Simulation summary

## the gas-phase dissociative electron attachment e⁻ + TaF5(OH2) → TaF4(OH2) + F⁻
r2SCAN-D4//ωB97X-D3(BJ) results
remark: not checked against measurements
thermochemical threshold energy at 0 K: 3.07 eV

## gas-phase dissociative electron attachment e⁻ + CoCl2(SMe2) → CoCl2⁻ + Me2S
B2GP-PLYP-D3(BJ)//ωB97X-D3(BJ) results
remark: not checked against measurements; spin-contaminated
thermochemical threshold energy at 0 K: -1.68 eV

## the gas-phase dissociative ionization e⁻ + MgCl(NHMe) → Mg(NHMe)⁺ + Cl + 2 e⁻
B2GP-PLYP-D3(BJ)//ωB97X-D3(BJ) results
remark: not checked against measurements
thermochemical threshold energy at 0 K: 11.79 eV

## fragmentation of gaseous C₂H₅ into CH₃ and CH₂⁻ upon electron capture, parent molecule: ethyl radical
ωB97M-V//ωB97X-D3(BJ) results
remark: not checked against measurements
thermochemical threshold energy at 0 K: 3.63 eV

## gas-phase dissociative ionization e⁻ + MePO3H2 → CH3P(O)OH⁺ + OH + 2 e⁻, parent molecule: methylphosphonic acid
r2SCAN-D4//ωB97X-D3(BJ) results
remark: not checked against measurements
thermochemical threshold energy at 0 K: 12.47 eV

## gas-phase dissociative ionization e⁻ + Mo(NMe2) → Mo⁺ + NMe2 + 2 e⁻
PBE0-D3(BJ)//ωB97X-D3(BJ) results
remark: not checked against measurements
thermochemical threshold energy at 0 K: 9.31 eV

## the gas-phase ion-pair formation e⁻ + tBuBr → CH3CBrCH3⁺ + CH3⁻ + e⁻, parent molecule: tert-butyl bromide
PBE0-D3(BJ)//ωB97X-D3(BJ) results
remark: not checked against measurements
thermochemical threshold energy at 0 K: 10.83 eV

## gas-phase DEA pathway of AlBr₃(C₂H₄) with AlBr₃⁻ as the ionic fragment and C₂H₄ as the neutral fragment
r2SCAN-D4//ωB97X-D3(BJ) results
remark: not checked against measurements
thermochemical threshold energy at 0 K: -1.12 eV